Calculated properties

Ag2Zr(SeO3)2F2 [Cmce, No. 64], O monovacancy (VO), Wyckoff position 16g (0.18, 0.07, 0.49), in equilibrium with the host's decomposition products | r2SCAN with HSE06 band edges (remark: further charges may be stable) | defect formation energy E^f for a mid-gap Fermi level: 2.16 eV
Zr2InN [P6_3/mmc, No. 194], neutral Zr monovacancy (VZr), under zirconium-rich conditions | r²SCAN | defect formation energy: 2.86 eV
Ba6SrZr(BO3)6 [R-3, No. 148], Tb-on-Sr substitution (TbSr) | r2SCAN with HSE06 band edges (remark: further charges may be stable) | emission bandwidth at 300 K for hole capture by a center of charge 0: 0.75 eV
Zn2BeO3 [Imm2], O vacancy, site 2b at 0 0.5 0.3, in the growth that favours it most | r2SCAN with HSE06 band edges (remark: further charges may be stable) | defect formation energy E^f for a mid-gap Fermi level: 0.76 eV
Y2IrPtSi4 [Amm2], (001) surface, ending in Y over Si | r²SCAN | work function: 2.37 eV
Sc5Se6 [C2/m], (131) surface, ending in Sc5Se6 over Sc5Se6 | r²SCAN | E_surf: 0.50 J/m^2
Cu2In2TeS3 [C2, No. 5], N-on-S substitution (NS), on the 2b lattice site at 0, 0.2, 0.5 | r2SCAN with HSE06 band edges | no. of unpaired e⁻ (charge 0): 1 | no. of unpaired e⁻ (charge -1): 0.00
K3AlAs2 [P-1, No. 2], K self-interstitial (K_i) | DD-RSH-CAM | E(+1/0) - E_VBM: 1.43 eV | donor ionization energy (+1/0): 0.18 eV
ScFe4Al8 (110) surface [I4/mmm, No. 139], outermost layer a half-occupied layer of Fe, subsurface 2 Al | r²SCAN | Δz of surface Fe (positive away from the slab center): -0.14 Å
MgZrZnIn [Pmmm], (100) surface, ending in MgZr over ZnIn and, on the other side, ending in ZnIn over MgZr | r²SCAN | γ_avg: 1.63 J/m^2 | directionally averaged mean tensile surface stress f: 0.1 N/m
Zn4O(AsO4)2 [P2_1/c, No. 14], electron trapped by its own lattice distortion | r²SCAN (remark: no self-trapped carrier was found) | polaron self-trapping energy: 0.00 eV
La6SeCl8 [R-3, No. 148] | r2SCAN+rVV10 | layer exfoliation energy: 14.3 meV Å⁻² | exfoliation energy per atom: 43 meV/atom | single-layer electronic density of states at the Fermi energy: 0.48 per eV per atom | work function of the layer: 3.83 eV | layer thickness d (between outermost atomic centres): 6.69 Å
Ti2Cu3 [I4/mmm], (103) surface, ending in half a plane of Cu over Ti, Cu and Cu | r²SCAN | work function: 3.97 eV
HgCd3Te4 [I-42m], Li on Hg's site | DD-RSH-CAM | acceptor ionization energy (0/-1): 0.04 eV | E_CBM - E(0/-1): 1.43 eV
Fe2TiSi [Fm-3m, No. 225], P-on-Si substitution (PSi) | r2SCAN with HSE06 band edges | E(+1/0) - E_VBM: 1.92 eV | donor ionization energy (+1/0): 0.01 eV
ZnSnSbP [Cc], (001) surface, ending in half a plane of SbP over ZnSn, from the bulk band edges | HSE06 | conduction band minimum below the vacuum level: 4.06 eV
Hf2Ru3Sb2 (01-12) surface [R3m, No. 160], outermost layer a half-occupied layer of Ru, subsurface 2 Sb | r²SCAN | work function: 4.55 eV
PtF4 [Fdd2, No. 43], F monovacancy (VF), 16b site (0.12, 0.09, 0.78), under growth conditions most favorable to the defect | r2SCAN with HSE06 band edges (remark: further charges may be stable) | defect formation energy E^f for a mid-gap Fermi level: 0.52 eV
fergusonite YNbO4 [C2/c, No. 15], Zr-on-Y substitution (ZrY), defect formation energy minimized over growth conditions | r2SCAN with HSE06 band edges (remark: further charges may be stable) | defect formation energy E^f for a mid-gap Fermi level: -1.06 eV
Cd0.233Sr0.767CN2 [R-3m, No. 166], chemically disordered alloy | r²SCAN | atomic volume: 16.1 Å3/atom
Fe2Rh4ZnGa (101) surface [P4/mmm, No. 123], outermost layer a half-occupied layer of ZnGa, subsurface 2 Rh | r²SCAN | mean in-plane tensile surface stress: 2.0 N/m
MnFeGe [P-3m1, No. 164], neutral Fe monovacancy (VFe), under iron-rich conditions | r²SCAN | formation energy before relaxation: 0.00 eV | ΔM_net: -1.9 μB
K2GeSe3 [P-1, No. 2], Se-on-Ge antisite defect (SeGe) | r2SCAN+rVV10 with HSE06 band edges | E(-1/-2) - E_VBM: 2.08 eV | E_CBM - E(-1/-2): 0.58 eV
Bi12SiO20 [I23], self-trapped electron | r²SCAN (remark: no self-trapped carrier was found) | polaron self-trapping energy: 0.00 eV
Na3AsS3 [P213], Gd on Na's site, site 4a at 0.82 0.82 0.82 | r2SCAN with HSE06 band edges (remark: further charges may be stable) | E_ZPL (hole capture, initial charge +1): 1.86 eV | d_FC (hole capture, initial charge state +1): 1.44 eV | mean phonon energy of the q → q + 1 hole-capture transition with q = +1: 18 meV | lower bound on the Huang–Rhys factor S for hole capture in charge state +1: 78.8 | classical energy barrier for hole capture by multiphonon emission at charge +1: 0.03 eV
Rb2WO4 [C2/m], Cl on O's site, site 8j at 0.14 0.27 0.08 | r2SCAN with HSE06 band edges (remark: further charges may be stable) | emission bandwidth at 300 K for hole capture by a center of charge 0: 0.74 eV
FePS [P2_1/c, No. 14], O-on-S substitution (OS), defect formation energy minimized over growth conditions | r2SCAN with HSE06 band edges (remark: further charges may be stable) | energy of formation for net charge +2 with the electron chemical potential at the VBM: 1.21 eV | energy of formation for net charge +1 with the electron chemical potential at the VBM: 1.81 eV | energy of formation for net charge 0 with the electron chemical potential at the VBM: 2.46 eV | energy of formation for net charge -1 with the electron chemical potential at the VBM: 3.32 eV | energy of formation for net charge -2 with the electron chemical potential at the VBM: 4.81 eV
wurtzite-derived Zn2PN3, neutral Zn monovacancy (VZn), under zinc-rich conditions | r²SCAN | formation energy before relaxation: 5.12 eV | ΔM_net: 2 μB
Mn3B4 [Immm], dilute Al solute | r²SCAN (remark: it replaces Mn; with a chemical potential of -0.86 eV for the replaced atom) | solution enthalpy referenced to the pure solute element: 0.27 eV
Sr4SeS3 (101) surface [C2/m, No. 12], outermost layer Sr4SeS3, subsurface Sr4SeS3, from the bulk band edges | r2SCAN+rVV10 | ionization energy: 4.78 eV
Ba4Zr3TiO12 (100) surface [I4mm, No. 107], outermost layer Ba4O4, subsurface Zr3TiO8, from the bulk band edges | r²SCAN | ionization energy: 3.73 eV
Li4UO5 [I4/m], interstitial O, in the growth that favours it most | r2SCAN with HSE06 band edges | defect formation energy E^f for a mid-gap Fermi level: 2.37 eV